- RP Ca5Zr4O13, stress-free: HSE06 on r2SCAN+rVV10 geometries (remark: not checked against measurements) energy referenced to 4 perovskite CaZrO3 + 1 NaCl-type CaO 189.8 meV per formula unit